Simulation summary

formula; symmetry; method; Neel temperature [K]; mean field temperature [K]; Curie Weiss temperature [K]; magnon bandwidth [meV]; fastest magnon speed [km/s]; slowest magnon speed [km/s]
BaCoNbO5; C2/c, no. 15; r2SCAN+U; 41; 68; -76; 8.7; 4.3; 1.9